First-principles data

We ran DFT (LDA) on the (100) surface of BeAgGaS3 in P-1 (4.9 Å film) and found that its average distance from each atom to its closest neighbor is 2.177 Å, its film thickness measured between the outermost atomic centers is 3.233 Å and its shortest interatomic distance is 2.059 Å.
We ran DFT-PBEsol on dhcp Ag (0001) (film 11.7 angstroms in thickness) and found that its average distance from each atom to its closest neighbor is 2.853 Å, its film thickness measured between the outermost atomic centers is 9.286 Å and its shortest interatomic distance is 2.852 Å.